- Co3Al4(11-20) surface (space group #160), film thickness 6.8 Å: HISS mean density of states in a window of roughly ±0.2 eV centred on EF 0.209 states/eV per atom, spin polarisation in the vicinity of the Fermi level 1.55 %, maximum atom-resolved spin moment 2.007 Bohr magnetons
- TiMnRhGe, slab cut parallel to the (110) plane, ca. 13 Å thick, outermost germanium exchanged for lead: r2SCAN (remark: doubtful: the cells may be in different spin or electronic states, so their differences needn't come from the stated change) E_vac − EF 4.17 eV
- MgZn6Se7 (space group #160), neutral H_i, calculated in a cell of 42 atoms: r2SCAN+D3(BJ)-ATM (remark: doubtful: the moment doesn't fit the electron count, so bands are partly filled on this k-mesh) total magnetization of the cell 0.726 Bohr magnetons, maximum atom-resolved spin moment 0.109 Bohr magnetons
- Sc3RuPt2(10-10) surface (space group #164), film thickness 3.9 Å: HSE06 calculated band gap 0.00 eV
- Hf3Ti2S4Se6, sheet: r2SCAN lattice parameter a 3.646 angstrom, b-axis lattice constant 15.86 angstrom, z_max − z_min of the atomic positions 3.207 angstrom
- Y5Sc3As8 (space group #166), neutral V_As (next to 3 Sc and 3 Y), calculated in a cell of 32 atoms: AM05 (remark: doubtful) total magnetization of the cell 0.256 Bohr magnetons, maximum atom-resolved spin moment 0.015 Bohr magnetons
- Sc4AsTe3 (space group Cmmm), P substituting for As, 1 in 4: LDA (remark: doubtful: it includes the strain energy of another functional's geometry) substitutional energy -0.41 eV
- AgIn3(11-20) surface (space group #187), film thickness 9.7 Å: PBEsol+D3(BJ) (remark: doubtful: it includes the strain energy of another functional's geometry) surface energy 0.78 J m⁻²
- Pd6ZnBi (space group #123): vdW-DF3-opt2 mean density of states in a window of roughly ±0.4 eV centred on EF 0.674 states/eV per atom
- Mg2CeSi2 (space group #123), Sr_Ce, 16.7% Sr doping: PBEsol (remark: doubtful) spin polarisation in the vicinity of the Fermi level 44.18 %, total magnetization of the cell 3.425 Bohr magnetons
- cubic BaMoO3: WC mean density of states in a window of roughly ±0.4 eV centred on EF 0.411 states/eV per atom
- VMoTaO6 (space group #113): PBEsol lowest q = 0 optical phonon frequency ν_opt (minus sign if imaginary) 107.7 cm^-1
- ordered Ba1.5Sr0.5CuO3 (space group #5): r2SCAN ΔHf -2.24 eV per atom
- Au2Cu2Sn (space group #127), neutral V_Au, supercell size: 30 atoms, reference: pure elements: optB86b-vdW (remark: doubtful: it includes the strain energy of another functional's geometry) formation enthalpy 0.94 eV
- TiW5Cu2 (space group #115): PBEsol mean density of states in a window of roughly ±0.4 eV centred on EF 1.010 states/eV per atom
- Ba2PdSe (space group R-3m), (11-20) surface, 6.8 Å film: HSE06 calculated band gap 0.63 eV
- MoVSe4 (space group Pmma), Cl substituting for Se (next to 1 Mo and 2 V), 1 in 16: rVV10 (remark: doubtful: the cells may be in different spin or electronic states, so their differences needn't come from the stated change) mean density of states in a window of roughly ±0.4 eV centred on EF 0.518 states/eV per atom, spin polarisation in the vicinity of the Fermi level -3.42 %
- SrPtIn(0 1 0) surface (space group #62), film thickness 4.5 Å: TM E_vac − EF 2.30 eV
- MgLa2FeSe3S3 (space group #146): HSE06 magnetization M 0.06 μB/atom
- Sc2Rh6B(1 1 1) surface (space group #225), film thickness 13.7 Å: HSE06 calculated band gap 0.00 eV
- BaMgZn2Ga2 (space group P-3m1), Al substituting for Zn, 1 in 18: r2SCAN mean density of states in a window of roughly ±0.4 eV centred on EF 0.412 states/eV per atom
- D022 TaPd3 (space group I4/mmm), Pt substituting for Pd (site 2 of 2), 1 in 27: r2SCAN substitutional energy -0.53 eV
- ordered InP0.5As0.5 (space group #156), neutral V_As (site 3 of 4), calculated in a cell of 48 atoms: LDA (remark: doubtful: the moment doesn't fit the electron count, so bands are partly filled on this k-mesh) calculated highest occupied to lowest unoccupied eigenvalue gap 0.000 eV
- Y6As2P3Bi (space group #5): PBEsol mean density of states in a window of roughly ±0.4 eV centred on EF 0.163 states/eV per atom, ΔH_mix relative to Y6As5Bi (C2/m) and Y6P5Bi (C2/m) 4.784 meV per atom